DFT results

Calculations on AgAs2O6 in C2/m with r²SCAN yield an average spin moment per Ag atom including induced moments of 1 μ_B.
Calculations on YRh₂In₅ in Immm with r²SCAN yield a number of electrons in occupied 4d states per Y atom of 1.8, an occupied Y 4d band center relative to the Fermi level of -2.05 eV, a number of electrons in occupied 4d states per Rh atom of 8.5, an occupied Rh 4d band center relative to the Fermi level of -2.27 eV, a number of electrons in occupied 5s states per In atom of 1.0 and an occupied In 5s band center relative to the Fermi level of -6.00 eV.
Calculations on α-VO(TeO₃) with r²SCAN+U shifted to the HSE06 gap yield a calculated excess of the optical onset over the energy gap of 0.18 eV, an energy at which direct absorption first reaches 10 per micrometre of 3.21 eV, a direct contribution to the absorption coefficient at 589 nm of 0.00 per μm and an ideal solar cell efficiency η (thickness L = 0.5 μm, direct absorption) of 6.5 %.
With r²SCAN+U+rVV10, we obtain for Ag₆MnCl₁₂ in R3̄ a magnetic moment on the silver atom of -0.24 μ_B and a magnetic moment on the manganese atom of 4.13 μ_B.
With r²SCAN, we obtain for LiAcSiO₄ in Pnma a minimum silicon–oxygen bond distance d_min of 1.62 Å, a minimum lithium–oxygen bond distance d_min of 1.96 Å and a minimum actinium–oxygen bond distance d_min of 2.51 Å.
With r²SCAN+rVV10, we obtain for Ba₅Bi₂P in Pnma a number of electrons in occupied 5p states per Ba atom of 6.0, an occupied Ba 5p band center relative to the valence band maximum of -14.43 eV, a number of electrons in occupied 6s states per Bi atom of 1.8, an occupied Bi 6s band center relative to the valence band maximum of -10.32 eV, a number of electrons in occupied 6p states per Bi atom of 4.9 and an occupied Bi 6p band center relative to the valence band maximum of -1.83 eV.
With r²SCAN, we obtain for NbVMoRu in F4̄3m a number of electrons in occupied 4d states per Nb atom of 4.1, an occupied Nb 4d band center relative to the Fermi level of -3.17 eV, a number of electrons in occupied 3d states per V atom of 3.7, an occupied V 3d band center relative to the Fermi level of -2.36 eV, a number of electrons in occupied 4d states per Mo atom of 5.4 and an occupied Mo 4d band center relative to the Fermi level of -2.59 eV.
Calculations on Ti₆Fe₅Ru in Immm with r²SCAN yield a ratio of absorption cross-section to particle volume for a small sphere suspended in water at wavelengths of 400 to 700 nm of 6.5 μm²/μm³ and a ratio of absorption cross-section to particle volume for a small sphere suspended in water at wavelengths of 700 to 1350 nm of 2.4 μm²/μm³.
Calculations on I-copper tungsten sulfide in I4̄2m with r²SCAN+rVV10 yield a shear modulus of 21.5 GPa, a Young's modulus of 52.7 GPa, a Poisson's ratio ν of 0.22, a ρ_calc of 4.96 g/cm3, a modulus of hydrostatic compression of 24.7 GPa and a universal anisotropy of 2.7.
Calculations on Lu₂NiGeO₆ in R3̄ with r²SCAN+U yield a largest local spin moment inside an integration sphere of 1.70 μ_B.
With r²SCAN+rVV10, we obtain for C₁₂H₃₀Cl₂N₂NiO₆ in P1̄ a mean Bader charge on nitrogen atoms of -1.07 e, a mean Bader charge on hydrogen atoms of 0.16 e, a mean Bader charge on nickel atoms of 1.27 e, a mean Bader charge on carbon atoms of 0.39 e, a mean Bader charge on oxygen atoms of -1.18 e and a mean Bader charge on chlorine atoms of -0.74 e.
Calculations on Hg₂Sb₃I in C2/c with r²SCAN+rVV10 yield a Bader volume averaged over Hg sites of 28.6 Å3, a Bader volume averaged over Sb sites of 31.5 Å3 and a Bader volume averaged over I sites of 43.5 Å3.